Calculated properties

- zinc-blende gallium(III) arsenide [F-43m], V<sub>As</sub>-Be<sub>Ga</sub> pair, charge -1, spin 1/2, about Cs symmetry, nucleus: As with 4 Ga at 2.44 to 2.52 Å, 5.95 Å from the atom with the most spin, mean of 2 alike: r²SCAN on HSE06 geometries (remark: this charge is never the stable one; the isotropic part lacks core polarization; in a test radical the isotropic part was over 25% off the all-electron value) A<sub>iso</sub>(⁷⁵As) 122 MHz, ⁷⁵As dipolar hyperfine coupling A<sub>dip</sub> (A∥ = A<sub>iso</sub> + 2A_dip) 7.89 MHz